1. Cu2HgSiTe2S2 (No. 5): r2SCAN net moment 0.00 μB/atom
2. Hf-In-Ga compound Hf3In2Ga (No. 2): r2SCAN net moment 0.00 μB/atom
3. TiSnSi (titanium tin silicide) (No. 164): r2SCAN net moment 0.00 μB/atom
4. CoPd2Te2 (C2): r2SCAN net moment 0.00 μB/atom
5. ordered Zr0.5Ti0.5O2 (No. 5): r2SCAN+U net moment 0.00 μB/atom
6. NiB8 (C2/m): r2SCAN net moment 0.00 μB/atom
7. BaGeSb2 (No. 122): r2SCAN net moment 0.00 μB/atom
8. BeGa2SiN4 (No. 82): r2SCAN net moment 0.00 μB/atom